When Th2S3 [C2/m] is calculated with r2SCAN+rVV10, the bulk modulus is 56 GPa.
We ran DFT (r2SCAN) on Y3TaN4 (yttrium tantalum nitride) [Cmmm] and found that its bulk modulus is 209 GPa.
We ran DFT (r2SCAN) on Sc2TaC3 (scandium tantalum carbide) [Immm] and found that its bulk modulus is 214 GPa.
We ran r2SCAN+rVV10 on SmMoO4Cl [C2/m] and found that its bulk modulus is 78 GPa.
We ran DFT (r2SCAN) on the La-Pd-Al compound La3Pd3Al [Cmcm] and found that its bulk modulus is 74 GPa.
When the K-Sr-Au compound K2SrAu4 [R-3m] is calculated with r2SCAN+rVV10, the bulk modulus is 15 GPa.
When pyrochlore Lu2V2O7 is calculated with r2SCAN+U+rVV10, the bulk modulus is 224 GPa.
When the Sr-Au-In compound Sr2Au3In2 [Cmcm] is calculated with DFT (r2SCAN), the bulk modulus is 62 GPa.
We ran DFT (r2SCAN) on the Nb-Tc compound Nb3Tc [Fm-3m] and found that its bulk modulus is 214 GPa.
When Y10Ge3Si3 [P-62m] is calculated with DFT (r2SCAN), the bulk modulus is 75 GPa.
When the Ti-Tc-Ag compound Ti3Tc2Ag [P4/mmm] is calculated with r2SCAN+rVV10, the bulk modulus is 170 GPa.
When the Ta-Fe compound Ta7Fe6 [R-3m] is calculated with DFT (r2SCAN), the bulk modulus is 202 GPa.
When HgZn3O4 (mercury zinc oxide) [Pm] is calculated with DFT (r2SCAN), the bulk modulus is 130 GPa.
When zinc-blende CdSe is calculated with DFT-PBEsol, the bulk modulus is 52 GPa. In the lab, CdSe (P63mc) shows a bulk modulus of 53 GPa.
We ran DFT (r2SCAN) on the Er-Co-Sn compound Er2Co2Sn [Immm] and found that its bulk modulus is 89 GPa.
We ran DFT-PBEsol on Ca7Mg(O2)8 [P1] and found that its bulk modulus is 96 GPa.
When Ba24FeZr5O36 [P1] is calculated with DFT (r2SCAN), the bulk modulus is 79 GPa.
We ran DFT (r2SCAN) on the Co-Pt-Ga compound Co3Pt2Ga8 [Cmmm] and found that its bulk modulus is 141 GPa.
We ran r2SCAN+rVV10 on SrRuGe (strontium ruthenium germanide) [P4/nmm] and found that its bulk modulus is 53 GPa.
We ran r2SCAN+rVV10 on MgMnF5 [P-1] and found that its bulk modulus is 58 GPa.
We ran DFT (r2SCAN) on the Dy-Rh-Bi compound DyRhBi [P-62m] and found that its bulk modulus is 108 GPa.
We ran DFT (r2SCAN) on Ti15IrS32 (titanium iridium sulfide) [R3m] and found that its bulk modulus is 54 GPa.
When Ni20AlB14 [Fm-3m] is calculated with DFT (r2SCAN), the bulk modulus is 270 GPa.
When Y3MgO (yttrium magnesium oxide) [Pm-3m] is calculated with r2SCAN+rVV10, the bulk modulus is 75 GPa.
We ran DFT-PBEsol on Y5Pd2Te2 (yttrium palladium telluride) [Cmce] and found that its bulk modulus is 69 GPa.
We ran r2SCAN+rVV10 on Ga4TeSe3 [Cm] and found that its bulk modulus is 29 GPa.
We ran r2SCAN+rVV10 on Rb2Ca2Si2O7 [P-31m] and found that its bulk modulus is 106 GPa.
When the Sr-Cu-Ga compound SrCu6Ga6 [Immm] is calculated with DFT (r2SCAN), the bulk modulus is 101 GPa.
We ran r2SCAN+rVV10 on SbTe2Se6 [C2/m] and found that its bulk modulus is 31 GPa.
We ran r2SCAN+rVV10 on costibite CoSbS [Pmn21] and found that its bulk modulus is 124 GPa.
We ran DFT (r2SCAN) on Ca3BiMn4O12 (calcium bismuth manganese oxide) [Pm] and found that its bulk modulus is 190 GPa.
When TlMgF3 (thallium magnesium fluoride) [P63/mmc] is calculated with DFT (r2SCAN), the bulk modulus is 70 GPa.